Simulation summary

| compound | symmetry | functional | net magnetic moment μ [μB/atom] |
|---|---|---|---|
| O1-NiO2 | P-3m1 | r2SCAN+rVV10 | 0.00 |
| VSiB | Cmcm, no. 63 | DFT (PBEsol) | 0.00 |